Simulation summary

Crystal  Case  Theory  Remark  NQCC C_Q for ¹⁷O [MHz]
a-InGaZnO₄ cooled at a rate of 270 × 10¹² K/s  O atom (bonded to 2 In and 2 Zn at 1.92 to 2.21 Å), defect-free, melt-quenched sample 3  r²SCAN with semicore states  such values missed their lab check; a learned potential made the glass  3.65